Simulation summary

r²SCAN run on monoclinic Sr3Pd4Al7 in C2/m finished: interband ε2 (3 eV) = 8.6, interband ε2 (5 eV) = 4.7
r²SCAN run on monoclinic SrTe2O5 in P21/c finished: mean electron mass = 1.00 m_e
r²SCAN run on Ti3CuN in Cmcm finished: resistivity times mean free path along worst axis = 23.2 ×10⁻¹⁶ Ω m²
r2SCAN+U run on monoclinic LiAc2MoO6 in P21/c finished: mean spins with what they induce (Mo) = 1 μB
r²SCAN run on niocalite (Ca7NbSi4O17F) finished: energy of formation = -3.34 eV/atom
r2SCAN+U run on triclinic MgMnV4O12 in P1 finished: energy above hull = 77 meV/atom, density = 4.10 g/cm³
r²SCAN run on Ca3PdGa3Si2 in P-62m finished: bulk modulus = 70 GPa
r²SCAN run on orthorhombic YTaIr2Sb2 in Pmn21 finished: bulk modulus = 144 GPa
r2SCAN+U run on MgMn4Si8O22 in P1 finished: elastic constant (C44) = 40.9 GPa, elastic constant (C55) = 42.4 GPa, elastic constant (C66) = 42.9 GPa, elastic constant (C14) = -15.9 GPa, elastic constant (C15) = -8.8 GPa, elastic constant (C16) = 21.8 GPa
r2SCAN+rVV10 run on tetragonal Ag2CdSiTe4 in I-42m finished: gap slope with pressure = 54.1 meV/GPa, calculated gap slope with log volume = -2.59 eV, calculated least direct gap slope with log volume = -2.59 eV, hydrostatic bulk modulus = 47.9 GPa
r²SCAN run on orthorhombic Ti3Ni2Cu in Cmmm finished: mean Bader basin volume (Ti) = 10.6 Å³, mean Bader basin volume (Ni) = 17.2 Å³, mean Bader basin volume (Cu) = 16.2 Å³
r2SCAN+rVV10 run on monoclinic Zn(C2NF3)2(AsF6)2 in P21/c finished: hole mass (along c) = 11 m_e, hole mass (along b) = 18 m_e
r²SCAN run on orthorhombic La2Ir3Al9 in Cmcm finished: bulk modulus = 130 GPa
r²SCAN run on tetragonal Mg2Pd5GaSi2 in P4/mbm finished: width of hyperbolic range = 0.00 eV, mean interband ε2 from 800 to 2500 nm = 43
r²SCAN run on tetragonal Sc2ZrGa4 in I4/mmm finished: states at the Fermi level per eV per atom of its element (Sc 3d) = 0.90, states at the Fermi level per eV per atom of its element (Zr 4d) = 1.56, states at the Fermi level per eV per atom of its element (Ga 4s) = 0.014, states at the Fermi level per eV per atom of its element (Ga 4p) = 0.21
r²SCAN run on tetragonal CaLa3Au4 in I4/mmm finished: plasma frequency = 4.39 eV, rms Fermi velocity = 5.12 ×10⁵ m/s, resistivity times mean free path = 13.8 ×10⁻¹⁶ Ω m², lowest plasma frequency = 4.28 eV, highest plasma frequency = 4.44 eV, resistivity times mean free path along best axis = 13.2 ×10⁻¹⁶ Ω m²